clean W(110), C atom (in CH3S; bonded to 3 H and S) of reacted MeSH (split into CH3S (on W) and H (on W)), coverage 0.88 per nm² / PBEsol ΔSCF on r2SCAN+rVV10 geometries (remark: not checked against measurements; other products may be lower) / core-level C 1s binding-energy shift (relative to C bonded to 3 H and S in gaseous MeSH, after adding the adsorbate-free surface's work function) -1.84 eV
Si(111), with one H on each top Si atom, C atom (in C5H9O2; bonded to H, O and 2 C) of reacted acetylacetone (enol) (turned into C5H9O2 (with H from the slab, on Si)), coverage 0.87 per nm² / HSE06 ΔSCF on r2SCAN+rVV10 geometries (remark: not checked against measurements; other products may be lower) / core-level C 1s binding-energy shift (relative to C bonded to O and 2 C in gaseous Hacac, 1.25, 1.43 and 1.50 Å from its heavy neighbours) -1.96 eV
bare Al(111), C atom (in CO; bonded to O, and to Al of the surface) of the adsorbed product of the step Mo(CO)6 → Mo(CO)5* + CO*, coverage 0.91 per nm² / r2SCAN ΔSCF on r2SCAN+rVV10 geometries (remark: not checked against measurements; the product may have lower forms) / core-level C 1s binding-energy shift (relative to C bonded to O and Mo in gaseous hexacarbonylmolybdenum, after adding the adsorbate-free surface's work function) -3.48 eV / initial-state part of the C 1s shift (relative to C bonded to O and Mo in gaseous hexacarbonylmolybdenum, after adding the adsorbate-free surface's work function) -0.14 eV / final-state (screening) part of the C 1s shift (relative to C bonded to O and Mo in gaseous hexacarbonylmolybdenum, after adding the adsorbate-free surface's work function) -3.34 eV
dehydrated a-SiO$_2$ (strained, exposed Si sites, 1.4 free OH nm⁻²), C atom (in C4H10O3P; bonded to 3 H and C) of reacted BuPO3H2 (split into C4H10O3P (on Si) and H (on O)), coverage 0.69 per nm² / PBEsol ΔSCF on r2SCAN+rVV10 geometries (remark: not checked against measurements; one small patch, and a learned potential made the glass; the surface is metastable, as it has a lower form; other products may be lower) / core-level C 1s binding-energy shift (relative to C bonded to 3 H and C in gaseous BuPO3H2) -0.25 eV
clean NiSi(010) slab (Miller indices referred to the Pnma cell with b shortest), C atom (in C4H10Al; bonded to 2 H, C and Al) of reacted AlEt3 (split into C4H10Al (on Ni) and C2H5 (on Si)), coverage 0.89 per nm² / PBEsol ΔSCF on r2SCAN+rVV10 geometries (remark: not checked against measurements; the thin slab distorts; the surface is metastable, as it has a lower form; other products may be lower) / core-level C 1s binding-energy shift (relative to C bonded to 2 H, C and Al in gaseous AlEt3, after adding the adsorbate-free surface's work function) -0.96 eV
am-InGaZnO$_4$ with a surface OH concentration of 6.9 per nm², C atom (bonded to H, O and 2 C) of intact adsorbed AlMe2(OiPr), coverage 0.86 per nm² / PBEsol ΔSCF on r2SCAN+rVV10 geometries (remark: not checked against measurements; one small patch, and a learned potential made the glass; the surface is metastable, as it has a lower form; a bond of the surface opens) / core-level C 1s binding-energy shift (relative to C bonded to H, O and 2 C in gaseous AlMe2(OiPr)) -0.58 eV
clean Mo(110), C atom (bonded to H, 2 C and Ru; one of 4 alike) of intact adsorbed (benzene)(1,3-cyclohexadiene)ruthenium, coverage 0.89 per nm² / RPBE ΔSCF on r2SCAN+rVV10 geometries (remark: not checked against measurements; partly dissociated, with a bond stretched by over 18%) / core-level C 1s binding-energy shift (relative to C bonded to H, 2 C and Ru in gaseous Ru(C6H6)(chd), 1.43, 1.52 and 2.16 Å from its heavy neighbours, after adding the adsorbate-free surface's work function) -0.20 eV
clean α-Al$_2$O$_3$(0001), C atom (bonded to O and 2 C, and to O of the surface) of intact adsorbed hexafluoroacetylacetone (enol), coverage 0.73 per nm² / HSE06 ΔSCF on r2SCAN+rVV10 geometries (remark: not checked against measurements; at best metastable, as a reacted form is lower; a bond of the surface opens) / core-level C 1s binding-energy shift (relative to C bonded to O and 2 C in gaseous Hhfac, 1.23, 1.43 and 1.54 Å from its heavy neighbours) -0.27 eV